First-principles data

baddeleyite-type HfO2, silver on the hafnium site (AgHf), charge 0, spin 1/2, about C1 symmetry, nucleus: O with 3 Hf at 2.07 to 2.15 Å, 2.68 Å from the atom with the most spin; r²SCAN on HSE06 geometries (remark: in a test radical the isotropic part was over 25% off the all-electron value); isotropic ¹⁷O hyperfine coupling a: -5.02 MHz; axial ¹⁷O hyperfine coupling b (A∥ = a + 2b): -5.20 MHz
HfZrO4 (Pc), Y on Zr's site next to a vacancy of O, polar orthorhombic phase, Hf and Zr in alternate (001) planes, charge +2, spin 1/2, on the O site with 1 Hf and 2 Zr at a mean 2.11 Å, about C1 symmetry, nucleus: O with 2 Hf at 2.06 to 2.34 Å, 1 Zr at 2.18 Å and 1 O at 2.30 Å, 2.3 Å from the atom with the most spin; DD-PBE0 on HSE06 geometries; isotropic ¹⁷O hyperfine coupling a: -42.5 MHz; axial ¹⁷O hyperfine coupling b (A∥ = a + 2b): -61.5 MHz; quadrupole coupling eQVzz/h of ¹⁷O: -6.12 MHz; net spin on the atom (in its Voronoi cell): 0.381 electrons
alpha-Al2O3 (R-3c), Cl on O's site next to Zn on Al's site, charge +1, spin 1/2, about C1 symmetry, nucleus: O with 3 Al at 1.87 to 2.03 Å, with the most spin; HSE06; isotropic ¹⁷O hyperfine coupling a: -52.6 MHz; axial ¹⁷O hyperfine coupling b (A∥ = a + 2b): -116 MHz; quadrupole coupling eQVzz/h of ¹⁷O: -12.0 MHz; field-gradient asymmetry η: 0.27; net spin on the atom (in its Voronoi cell): 0.741 electrons; net s spin on the atom (in its PAW sphere): 0.012 electrons
monoclinic ZrO2 (P2_1/c, no. 14), platinum on the zirconium site (PtZr), charge -3, spin 1/2, about C1 symmetry, nucleus: O with 2 Zr at 1.98 to 2.09 Å and 1 Pt at 2.02 Å, 2.02 Å from the atom with the most spin; r²SCAN on HSE06 geometries (remark: this charge is never the stable one; in a test radical the isotropic part was over 25% off the all-electron value); isotropic ¹⁷O hyperfine coupling a: -22.3 MHz; axial ¹⁷O hyperfine coupling b (A∥ = a + 2b): -2.85 MHz